Calculations on gaseous PdCpF (name: (cyclopentadienyl)fluoropalladium) with B2GP-PLYP-D3(BJ)//ωB97X-D3(BJ) (remark: a ground state's spin is unsure) yield a relative electronic energy of the singlet (triplet = 0) of -0.01 eV. With r2SCAN-D4//ωB97X-D3(BJ), we obtain for gaseous Ti(OH)⁺ (triplet, cation of: hydroxotitanium) (remark: the singlet is spin-contaminated, so the true gap is probably about twice this; an electronic state is unsure) a relative electronic energy of the singlet (triplet = 0) of 0.44 eV. Calculations on gaseous Ge(hmds)⁻ (triplet, anion of: (bis(trimethylsilyl)amido)germanium) with r2SCAN-D4//ωB97X-D3(BJ) (remark: the singlet is spin-contaminated, so the true gap is probably about twice this) yield a relative electronic energy of the singlet (triplet = 0) of 0.19 eV. Calculations on gaseous PtOCl⁺ (triplet, cation of: chlorooxoplatinum) with ωB97M-V//ωB97X-D3(BJ) (remark: the singlet is spin-contaminated, so the true gap is probably about twice this) yield a relative electronic energy of the singlet (triplet = 0) of 0.30 eV. Calculations on gaseous PdOF⁻ (triplet, anion of: fluorooxopalladium) with PBE0-D3(BJ)//ωB97X-D3(BJ) (remark: the singlet is spin-contaminated, so the true gap is probably about twice this) yield a relative electronic energy of the singlet (triplet = 0) of 0.34 eV. Calculations on gaseous MoCl2(OMe)⁺ (triplet, cation of: dichloro(methoxo)molybdenum) with PBE0-D3(BJ)//ωB97X-D3(BJ) (remark: the singlet is spin-contaminated, so the true gap is probably about twice this) yield a relative electronic energy of the singlet (triplet = 0) of 0.28 eV. With ωB97M-V//ωB97X-D3(BJ), we obtain for gaseous Zr(NEtMe)⁻ (triplet, anion of: (ethylmethylamido)zirconium) (remark: the singlet is spin-contaminated, so the true gap is probably about twice this) a relative electronic energy of the singlet (triplet = 0) of 0.27 eV. Calculations on gaseous ZrBr⁻ (triplet, anion of: zirconium monobromide) with r2SCAN-D4//ωB97X-D3(BJ) (remark: the singlet is spin-contaminated, so the true gap is probably about twice this) yield a relative electronic energy of the singlet (triplet = 0) of 0.23 eV. With r2SCAN-D4//ωB97X-D3(BJ), we obtain for gaseous IrClBr⁻ (triplet, anion of: bromochloroiridium) (remark: the singlet is spin-contaminated, so the true gap is probably about twice this) a relative electronic energy of the singlet (triplet = 0) of 0.43 eV. With r2SCAN-D4//ωB97X-D3(BJ), we obtain for gaseous MoO(OEt)⁺ (triplet, cation of: ethoxooxomolybdenum) (remark: the singlet is spin-contaminated, so the true gap is probably about twice this) a relative electronic energy of the singlet (triplet = 0) of 0.16 eV. With ωB97M-V//ωB97X-D3(BJ), we obtain for gaseous TiOF⁻ (triplet, anion of: fluorooxotitanium) (remark: the singlet is spin-contaminated, so the true gap may differ much; a ground state's spin is unsure) a relative electronic energy of the singlet (triplet = 0) of 0.06 eV. Calculations on gaseous MoCl3I (name: trichloroiodomolybdenum) with ωB97M-V//ωB97X-D3(BJ) (remark: the singlet is spin-contaminated, so the true gap is probably about twice this) yield a relative electronic energy of the singlet (triplet = 0) of 0.32 eV. Calculations on gaseous BS⁺ (triplet, cation of: boron monosulfide) with r2SCAN-D4//ωB97X-D3(BJ) (remark: the singlet is spin-contaminated, so the true gap is probably about twice this) yield a relative electronic energy of the singlet (triplet = 0) of 0.10 eV. Calculations on gaseous Mo(NtBu)Br⁺ (triplet, cation of: bromo(tert-butylimido)molybdenum) with B2GP-PLYP-D3(BJ)//ωB97X-D3(BJ) (remark: the singlet is spin-contaminated, so the true gap is probably about twice this; spin-contaminated) yield a relative electronic energy of the singlet (triplet = 0) of 0.04 eV. Calculations on gaseous Rh(O)H2⁺ (triplet, rearranged, cation of: dihydridooxorhodium) with r2SCAN-D4//ωB97X-D3(BJ) (remark: the singlet is spin-contaminated, so the true gap is probably about twice this) yield a relative electronic energy of the singlet (triplet = 0) of 0.34 eV. With B2GP-PLYP-D3(BJ)//ωB97X-D3(BJ), we obtain for gaseous Te(NH2)⁺ (triplet, cation of: amidotellurium) (remark: the singlet is spin-contaminated, so the true gap may differ much; a ground state's spin is unsure) a relative electronic energy of the singlet (triplet = 0) of 0.03 eV.